First-principles data

Formula; Case; Theory; Remark; Result
Si(001)-(2×1):H surface, apart from the reacting sites; reaction SiH2Cl2(g) → SiHCl2* + H* (dissociative adsorption) at the two atoms of one dimer (bare Ge and bare Ge), 2.36 nm² surface cell; transition-state theory on r2SCAN+rVV10; this method missed its lab check on barriers; "lg(k/s⁻¹), adsorbed state → TS, at 800 °C 9.9; lg(k/s⁻¹), adsorbed state → TS, at 1000 °C 10.2"
otherwise H-covered Si(001)-2×1; "reaction GeH3* → GeH* + H2(g) (elimination from an adsorbed fragment; the group's H leaves with one of its own H atoms) at the two atoms of one dimer (Si-GeH3 and Si-H), 2.36 nm² cell"; transition-state theory on ωB97M-V//r2SCAN+rVV10; "not checked against measurements; a higher saddle may lie on the way; the surface rearranged as it relaxed"; "common logarithm of the reaction rate constant over the barrier (s⁻¹) at T = 400 °C -0.2; common logarithm of the reaction rate constant over the barrier (s⁻¹) at T = 600 °C 2.9; common logarithm of the reaction rate constant over the barrier (s⁻¹) at T = 800 °C 4.8; common logarithm of the reaction rate constant over the barrier (s⁻¹) at T = 1000 °C 6.1"
SiO2(101) surface (α-cristobalite) bearing 4.9 OH/nm² as single silanols; reaction O-H* + SiH(NMe2)3 → O-Si(NMe2)3* + H2 (first ligand exchange), 1.63 nm² surface cell; transition-state theory on r2SCAN+rVV10; this method missed its lab check on barriers; "lg(k/s⁻¹), adsorbed state → TS, at 100 °C -9.9; lg(k/s⁻¹), adsorbed state → TS, at 200 °C -5.0; lg(k/s⁻¹), adsorbed state → TS, at 300 °C -1.8; lg(k/s⁻¹), adsorbed state → TS, at 400 °C 0.4"
(010) surface of fluorinated β-Ga2O3, 11.6 F atoms/nm²; ligand transfer F* + Hhfac → hfac* + HF, which hands hfac to a top Ga atom (originally bonded to 3 F and 2 O), 1.37 nm² surface cell; transition-state theory on rev-vdW-DF2//r2SCAN+rVV10; "r2SCAN+rVV10 missed its lab check on barriers; a lower path may exist; the products lie above the transition state; the surface is metastable, as it has a lower form"; "log10 of the rate coefficient in s⁻¹ for crossing the activation barrier from the adsorbed state, 150 °C 4.5; log10 of the rate coefficient in s⁻¹ for crossing the activation barrier from the adsorbed state, 250 °C 6.0; log10 of the rate coefficient in s⁻¹ for crossing the activation barrier from the adsorbed state, 350 °C 7.0"